DFT (PBEsol) run on Ti5Se4 [I4/m], (101) surface plane, 9.7 Å film finished: electronic density of states near the Fermi level (within about 0.2 eV) = 0.948 states/eV per atom
DFT (PBEsol) run on Mn5Rh [P-62m], (10-10) surface plane, 7.5 Å film (remark: doubtful) finished: electronic density of states near the Fermi level (within about 0.2 eV) = 0.964 states/eV per atom, spin polarization near the Fermi level = 5.93 %, highest spin moment of any atom = 3.655 μ_B
DFT-LDA run on FePd2Cu, (100) film, about 8 Å thick ({110} on the underlying tetragonal axes), with Ag for the outermost Cu finished: electronic density of states near the Fermi level (within about 0.2 eV) = 0.832 states/eV per atom, spin polarization near the Fermi level = -63.55 %, highest spin moment of any atom = 3.184 μ_B
r2SCAN+SOC run on ScAgZnAl [F-43m], (110) surface plane, 9.1 Å film finished: electronic density of states near the Fermi level (within about 0.2 eV) = 0.429 states/eV per atom
DFT (PBEsol) run on μ-phase Ta6Ni7, (10-11) surface plane, 4.1 Å film finished: electronic density of states near the Fermi level (within about 0.2 eV) = 1.234 states/eV per atom
r2SCAN meta-GGA run on Ba2Pd6GeAs [R-3m] finished: electronic density of states near the Fermi level (within about 0.2 eV) = 0.410 states/eV per atom
r2SCAN meta-GGA run on V3B2 [P4/mbm], (101) surface, 9.2 Å film finished: electronic density of states near the Fermi level (within about 0.2 eV) = 0.536 states/eV per atom
r2SCAN meta-GGA run on Pd2AuBi [Fm-3m], (110) surface, 7.0 Å film finished: electronic density of states near the Fermi level (within about 0.2 eV) = 0.398 states/eV per atom